First-principles data

| Compound | Symmetry | System | Method | Electron affinity χ [eV] |
|---|---|---|---|---|
| MgNbF6 (magnesium niobium fluoride) | #12 | (11-1) slab, top layer half a layer of F, then F, from the bulk band edges | r2SCAN meta-GGA | 4.5 |